crystal & space group & case & theory & remark & surface formation energy [J m-2] \\
\hline
RuNiAl2 intermetallic & P4/mmm & (110) surface plane, 10.5 Å slab & WC & doubtful: it includes the strain energy of another functional's geometry & 2.14 \\
strontium silicide SrSi & Cmcm & (100) surface plane, 9.4 Å slab & PET-MAD-S 1.6 (machine-learned potential) & - & 1.03 \\
magnesium cadmium zinc telluride MgCdZnTe3 & P3m1 & (11-20) surface plane, 6.8 Å slab & DFT (PBE) & - & 0.25 \\
gallium aluminum phosphide GaAlP2 & P3m1 & (11-20) surface plane, 9.6 Å slab & DFT (PBEsol) & - & 0.84 \\